Computed values

Within r2SCAN meta-GGA, Pd₁₂AuBi₃ (space group P4/mmm) is found to have an elastic stiffness C11 of 198 GPa, an elastic stiffness C12 of 123 GPa, an elastic stiffness C13 of 123 GPa, an elastic stiffness C33 of 186 GPa, an elastic stiffness C44 of 56.6 GPa and an elastic stiffness C66 of 51.3 GPa.

Y4Rh2In5 (space group P2/m) was studied in r2SCAN meta-GGA, where its In 5p PDOS per atom integrated over occupied states equals 2.1 and its EF-referenced center of mass of the occupied In 5p partial DOS equals -2.37 eV.